Simulation summary

Within DFT-PBE, YScInN3 [Imm2] is found to have a formation energy of -1.1 eV per atom.
Within PW91, ordered Sn0.25Si0.75 [Fmm2] (remark: doubtful: it includes the strain energy of another functional's geometry) is found to have a formation energy of 0.2 eV per atom.
BiSbSe3 [R3m] was studied in SevenNet-0+D3(BJ) (machine-learned potential), where its formation energy equals -0.4 eV per atom.
Mg3Cu2Ag3 [C222] was studied in PET-OMAD-S (machine-learned potential), where its formation energy equals -0.1 eV per atom.
HfSnSiGeO8 [Cmm2] was studied in DFT-r2SCAN, where its formation energy equals -2.5 eV per atom.
Within DFT-PBEsol, TiTaGe2 [Amm2] is found to have a formation energy of -0.4 eV per atom.
Within DFT-PBE, an atomically thin sheet of ordered Hf0.75Zr0.25S2 is found to have a formation energy of -1.6 eV per atom.
Within MACE-MPA-0 (machine-learned potential), PbAs2O6 [P-31m] is found to have a formation energy of -1.4 eV per atom.
FeCoNi [Imm2] was studied in DFT (LDA), where its formation energy equals 0.0 eV per atom.
Ti3InO6 [R3] was studied in DFT-PBE, where its formation energy equals -2.5 eV per atom.
Within PET-OMat-S (machine-learned potential), BaPb [Cmcm] is found to have a formation energy of -0.6 eV per atom. In the lab, it shows a formation enthalpy of -36 kcal/mol (298 K).
Within DFT-PBE, TaNb2C3 [P-3m1] (remark: doubtful: it includes the strain energy of another functional's geometry) is found to have a formation energy of -0.6 eV per atom.